Calculations on ZrPd3 intermetallic in #139 with EAM (force field) yield a compression modulus of 160 GPa.